First-principles data

[r²SCAN + spin-orbit coupling] rhombohedral LiHoS2 (R-3m, #166), mobile electrons: thermopower at 900 K for a doping level of 1e+18 cm⁻³ = -660 μV/K, thermopower at 900 K for a doping level of 1e+19 cm⁻³ = -462 μV/K, thermopower at 900 K for a doping level of 1e+20 cm⁻³ = -268 μV/K, thermopower at 900 K for a doping level of 1e+21 cm⁻³ = -104 μV/K
[HSE06 + spin-orbit coupling] orthorhombic Ag5BiSe4 (Immm, #71), holes in the valence band: thermopower at 900 K for a doping level of 1e+18 cm⁻³ = 37 μV/K, thermopower at 900 K for a doping level of 1e+19 cm⁻³ = 154 μV/K, thermopower at 900 K for a doping level of 1e+20 cm⁻³ = 258 μV/K, thermopower at 900 K for a doping level of 1e+21 cm⁻³ = 80 μV/K
[HSE06 + spin-orbit coupling] tetragonal BaMo4O8(PO4)2 (I-42m, #121), holes in the valence band: thermopower at 900 K for a doping level of 1e+18 cm⁻³ = 807 μV/K, thermopower at 900 K for a doping level of 1e+19 cm⁻³ = 608 μV/K, thermopower at 900 K for a doping level of 1e+20 cm⁻³ = 410 μV/K, thermopower at 900 K for a doping level of 1e+21 cm⁻³ = 214 μV/K
[HSE06 + spin-orbit coupling] tetragonal Ba2Ca2Sb2S (I4/mmm, #139), holes in the valence band: thermopower at 900 K for a doping level of 1e+18 cm⁻³ = 526 μV/K, thermopower at 900 K for a doping level of 1e+19 cm⁻³ = 398 μV/K, thermopower at 900 K for a doping level of 1e+20 cm⁻³ = 211 μV/K, thermopower at 900 K for a doping level of 1e+21 cm⁻³ = 68 μV/K
[HSE06 + spin-orbit coupling] monoclinic C16H14K2N6O5 (C2, #5), mobile electrons: thermopower at 900 K for a doping level of 1e+18 cm⁻³ = -697 μV/K, thermopower at 900 K for a doping level of 1e+19 cm⁻³ = -498 μV/K, thermopower at 900 K for a doping level of 1e+20 cm⁻³ = -300 μV/K, thermopower at 900 K for a doping level of 1e+21 cm⁻³ = -99 μV/K
[r²SCAN + spin-orbit coupling] rhombohedral cadmium monosulfide (R3m, #160), mobile electrons: thermopower at 900 K for a doping level of 1e+18 cm⁻³ = -410 μV/K, thermopower at 900 K for a doping level of 1e+19 cm⁻³ = -221 μV/K, thermopower at 900 K for a doping level of 1e+20 cm⁻³ = -78 μV/K
[r²SCAN + spin-orbit coupling] rhombohedral barium bismuth oxide, mobile electrons (remark: The undoped crystal's own electrons and holes change the coefficient by 10 μV/K or more up to 10¹⁸ per cm³ at 300 K, up to 10¹⁹ at 600 K and up to 10²⁰ at 900 K, and the second set's often at heavier doping and lower temperature too. Those values hang on the gap, and on giving electrons and holes the same relaxation time. r2SCAN usually makes a gap too narrow. HSE06 gives these bands a gap of 0.67 eV): thermopower at 900 K for a doping level of 1e+18 cm⁻³ = -68 μV/K, thermopower at 900 K for a doping level of 1e+19 cm⁻³ = -98 μV/K, thermopower at 900 K for a doping level of 1e+20 cm⁻³ = -170 μV/K, thermopower at 900 K for a doping level of 1e+21 cm⁻³ = -68 μV/K
[HSE06 + spin-orbit coupling] trigonal barium tetragermanate (P321, #150), holes in the valence band: thermopower at 900 K for a doping level of 1e+18 cm⁻³ = 827 μV/K, thermopower at 900 K for a doping level of 1e+19 cm⁻³ = 628 μV/K, thermopower at 900 K for a doping level of 1e+20 cm⁻³ = 430 μV/K, thermopower at 900 K for a doping level of 1e+21 cm⁻³ = 230 μV/K
[r²SCAN + spin-orbit coupling] CaO2 (Pna21), electrons: thermopower at 900 K for a doping level of 1e+18 cm⁻³ = -866 μV/K, thermopower at 900 K for a doping level of 1e+19 cm⁻³ = -668 μV/K, thermopower at 900 K for a doping level of 1e+20 cm⁻³ = -469 μV/K, thermopower at 900 K for a doping level of 1e+21 cm⁻³ = -271 μV/K
[r²SCAN + spin-orbit coupling] rhombohedral Rb2BaMo2O8 (R-3m, #166), mobile electrons: thermopower at 900 K for a doping level of 1e+18 cm⁻³ = -828 μV/K, thermopower at 900 K for a doping level of 1e+19 cm⁻³ = -630 μV/K, thermopower at 900 K for a doping level of 1e+20 cm⁻³ = -431 μV/K, thermopower at 900 K for a doping level of 1e+21 cm⁻³ = -234 μV/K
[HSE06 + spin-orbit coupling] orthorhombic MgScRhO4 (Imma, #74), holes in the valence band: thermopower at 900 K for a doping level of 1e+18 cm⁻³ = 730 μV/K, thermopower at 900 K for a doping level of 1e+19 cm⁻³ = 532 μV/K, thermopower at 900 K for a doping level of 1e+20 cm⁻³ = 336 μV/K, thermopower at 900 K for a doping level of 1e+21 cm⁻³ = 161 μV/K
[HSE06 + spin-orbit coupling] K2ZnH4 (Pnma), electrons: thermopower at 900 K for a doping level of 1e+18 cm⁻³ = -706 μV/K, thermopower at 900 K for a doping level of 1e+19 cm⁻³ = -508 μV/K, thermopower at 900 K for a doping level of 1e+20 cm⁻³ = -311 μV/K, thermopower at 900 K for a doping level of 1e+21 cm⁻³ = -126 μV/K
[HSE06 + spin-orbit coupling] Rb3(CO3)F (R-3c), electrons: thermopower at 900 K for a doping level of 1e+18 cm⁻³ = -551 μV/K, thermopower at 900 K for a doping level of 1e+19 cm⁻³ = -354 μV/K, thermopower at 900 K for a doping level of 1e+20 cm⁻³ = -169 μV/K
[r²SCAN + spin-orbit coupling] monoclinic CuGeSiP3 (Cm, #8), mobile electrons (remark: The undoped crystal's own electrons and holes change the coefficient by 10 μV/K or more up to 10²⁰ per cm³ at 300 K, up to 10²⁰ at 600 K and up to 10²⁰ at 900 K, and the second set's often at heavier doping and lower temperature too. Those values hang on the overlap, and on giving electrons and holes the same relaxation time. r2SCAN can close a real gap. HSE06 gives these bands a gap of 0.37 eV): thermopower at 900 K for a doping level of 1e+18 cm⁻³ = -40 μV/K, thermopower at 900 K for a doping level of 1e+19 cm⁻³ = -45 μV/K, thermopower at 900 K for a doping level of 1e+20 cm⁻³ = -82 μV/K, thermopower at 900 K for a doping level of 1e+21 cm⁻³ = -110 μV/K
[HSE06 + spin-orbit coupling] hexagonal SrGaAsO (P6_3mc, #186), mobile electrons: thermopower at 900 K for a doping level of 1e+18 cm⁻³ = -536 μV/K, thermopower at 900 K for a doping level of 1e+19 cm⁻³ = -342 μV/K, thermopower at 900 K for a doping level of 1e+20 cm⁻³ = -181 μV/K
[r²SCAN + spin-orbit coupling] tetragonal LaRhC2 (P4_1, #76), holes in the valence band (remark: The undoped crystal's own electrons and holes change the coefficient by 10 μV/K or more up to 10²⁰ per cm³ at 300 K, up to 10²⁰ at 600 K and up to 10²¹ at 900 K, and the second set's often at heavier doping and lower temperature too. Those values hang on the gap, and on giving electrons and holes the same relaxation time. r2SCAN can close a real gap. HSE06 gives these bands a gap of 0.19 eV): thermopower at 900 K for a doping level of 1e+18 cm⁻³ = 19 μV/K, thermopower at 900 K for a doping level of 1e+19 cm⁻³ = 21 μV/K, thermopower at 900 K for a doping level of 1e+20 cm⁻³ = 39 μV/K, thermopower at 900 K for a doping level of 1e+21 cm⁻³ = 84 μV/K
[HSE06 + spin-orbit coupling] delafossite CuTaN2 (R-3m), holes: thermopower at 900 K for a doping level of 1e+18 cm⁻³ = 689 μV/K, thermopower at 900 K for a doping level of 1e+19 cm⁻³ = 495 μV/K, thermopower at 900 K for a doping level of 1e+20 cm⁻³ = 326 μV/K, thermopower at 900 K for a doping level of 1e+21 cm⁻³ = 200 μV/K
[r²SCAN + spin-orbit coupling] hexagonal BaCaAs2 (P-6m2, #187), mobile electrons (remark: The undoped crystal's own electrons and holes change the coefficient by 10 μV/K or more up to 10¹⁸ per cm³ at 300 K, up to 10¹⁹ at 600 K and up to 10¹⁹ at 900 K, and the second set's often at heavier doping and lower temperature too. Those values hang on the gap, and on giving electrons and holes the same relaxation time. r2SCAN usually makes a gap too narrow. HSE06 gives these bands a gap of 0.44 eV): thermopower at 900 K for a doping level of 1e+18 cm⁻³ = -131 μV/K, thermopower at 900 K for a doping level of 1e+19 cm⁻³ = -154 μV/K, thermopower at 900 K for a doping level of 1e+20 cm⁻³ = -156 μV/K
[r²SCAN + spin-orbit coupling] monoclinic SnGe2F8 (C2/m, #12), holes in the valence band: thermopower at 900 K for a doping level of 1e+18 cm⁻³ = 808 μV/K, thermopower at 900 K for a doping level of 1e+19 cm⁻³ = 609 μV/K, thermopower at 900 K for a doping level of 1e+20 cm⁻³ = 411 μV/K, thermopower at 900 K for a doping level of 1e+21 cm⁻³ = 211 μV/K
[r²SCAN + spin-orbit coupling] tetragonal Ag2BeSiS4 (I-4, #82), holes in the valence band: thermopower at 900 K for a doping level of 1e+18 cm⁻³ = 811 μV/K, thermopower at 900 K for a doping level of 1e+19 cm⁻³ = 613 μV/K, thermopower at 900 K for a doping level of 1e+20 cm⁻³ = 415 μV/K, thermopower at 900 K for a doping level of 1e+21 cm⁻³ = 220 μV/K
[r²SCAN + spin-orbit coupling] monoclinic NiPt2Se6 (C2/m, #12), holes in the valence band (remark: The undoped crystal's own electrons and holes change the coefficient by 10 μV/K or more up to 10²⁰ per cm³ at 300 K, up to 10²⁰ at 600 K and up to 10²¹ at 900 K, and the second set's often at heavier doping and lower temperature too. Those values, of which some even have their sign reversed, hang on the overlap, and on giving electrons and holes the same relaxation time. r2SCAN can close a real gap. HSE06 gives these bands a gap of 0.11 eV): thermopower at 900 K for a doping level of 1e+18 cm⁻³ = -59 μV/K, thermopower at 900 K for a doping level of 1e+19 cm⁻³ = -58 μV/K, thermopower at 900 K for a doping level of 1e+20 cm⁻³ = -46 μV/K, thermopower at 900 K for a doping level of 1e+21 cm⁻³ = 53 μV/K
[r²SCAN + spin-orbit coupling] TiO(SO4) (C2/c), holes (remark: The holes are so heavy that they may hop rather than move in bands, which the calculation assumes): thermopower at 900 K for a doping level of 1e+18 cm⁻³ = 822 μV/K, thermopower at 900 K for a doping level of 1e+19 cm⁻³ = 623 μV/K, thermopower at 900 K for a doping level of 1e+20 cm⁻³ = 425 μV/K, thermopower at 900 K for a doping level of 1e+21 cm⁻³ = 224 μV/K
[r²SCAN + spin-orbit coupling] C12H14O16Zn3 (P-1), electrons (remark: The electrons are so heavy that they may hop rather than move in bands, which the calculation assumes): thermopower at 900 K for a doping level of 1e+18 cm⁻³ = -801 μV/K, thermopower at 900 K for a doping level of 1e+19 cm⁻³ = -603 μV/K, thermopower at 900 K for a doping level of 1e+20 cm⁻³ = -404 μV/K, thermopower at 900 K for a doping level of 1e+21 cm⁻³ = -204 μV/K
[HSE06 + spin-orbit coupling] orthorhombic Ag2InF5 (Cmcm, #63), holes in the valence band: thermopower at 900 K for a doping level of 1e+18 cm⁻³ = 801 μV/K, thermopower at 900 K for a doping level of 1e+19 cm⁻³ = 603 μV/K, thermopower at 900 K for a doping level of 1e+20 cm⁻³ = 404 μV/K, thermopower at 900 K for a doping level of 1e+21 cm⁻³ = 204 μV/K
[HSE06 + spin-orbit coupling] tetragonal Ca3SnTe4 (P4/mmm, #123), holes in the valence band: thermopower at 900 K for a doping level of 1e+18 cm⁻³ = 461 μV/K, thermopower at 900 K for a doping level of 1e+19 cm⁻³ = 302 μV/K, thermopower at 900 K for a doping level of 1e+20 cm⁻³ = 122 μV/K
[HSE06 + spin-orbit coupling] monoclinic BaMg2Si2O7 (C2/c, #15), mobile electrons: thermopower at 900 K for a doping level of 1e+18 cm⁻³ = -528 μV/K, thermopower at 900 K for a doping level of 1e+19 cm⁻³ = -331 μV/K, thermopower at 900 K for a doping level of 1e+20 cm⁻³ = -151 μV/K
[r²SCAN + spin-orbit coupling] orthorhombic K2AgAs (Cmcm, #63), holes in the valence band: thermopower at 900 K for a doping level of 1e+18 cm⁻³ = 807 μV/K, thermopower at 900 K for a doping level of 1e+19 cm⁻³ = 617 μV/K, thermopower at 900 K for a doping level of 1e+20 cm⁻³ = 419 μV/K, thermopower at 900 K for a doping level of 1e+21 cm⁻³ = 225 μV/K
[HSE06 + spin-orbit coupling] BaAu2P4 (Fddd), holes: thermopower at 900 K for a doping level of 1e+18 cm⁻³ = 299 μV/K, thermopower at 900 K for a doping level of 1e+19 cm⁻³ = 412 μV/K, thermopower at 900 K for a doping level of 1e+20 cm⁻³ = 231 μV/K, thermopower at 900 K for a doping level of 1e+21 cm⁻³ = 62 μV/K
[HSE06 + spin-orbit coupling] orthorhombic germanium(IV) selenide (Fdd2, #43), holes in the valence band: thermopower at 900 K for a doping level of 1e+18 cm⁻³ = 806 μV/K, thermopower at 900 K for a doping level of 1e+19 cm⁻³ = 608 μV/K, thermopower at 900 K for a doping level of 1e+20 cm⁻³ = 410 μV/K, thermopower at 900 K for a doping level of 1e+21 cm⁻³ = 215 μV/K
[HSE06 + spin-orbit coupling] tetragonal AgIn2SbTe2 (I-4m2, #119), holes in the valence band: thermopower at 900 K for a doping level of 1e+18 cm⁻³ = -79 μV/K, thermopower at 900 K for a doping level of 1e+19 cm⁻³ = 285 μV/K, thermopower at 900 K for a doping level of 1e+20 cm⁻³ = 206 μV/K, thermopower at 900 K for a doping level of 1e+21 cm⁻³ = 78 μV/K
[HSE06 + spin-orbit coupling] Tl2C2O4 (P21/c), holes: thermopower at 900 K for a doping level of 1e+18 cm⁻³ = 769 μV/K, thermopower at 900 K for a doping level of 1e+19 cm⁻³ = 570 μV/K, thermopower at 900 K for a doping level of 1e+20 cm⁻³ = 373 μV/K, thermopower at 900 K for a doping level of 1e+21 cm⁻³ = 182 μV/K
[HSE06 + spin-orbit coupling] rhombohedral GeAs2Se4 (R-3m, #166), holes in the valence band: thermopower at 900 K for a doping level of 1e+18 cm⁻³ = 163 μV/K, thermopower at 900 K for a doping level of 1e+19 cm⁻³ = 498 μV/K, thermopower at 900 K for a doping level of 1e+20 cm⁻³ = 329 μV/K, thermopower at 900 K for a doping level of 1e+21 cm⁻³ = 140 μV/K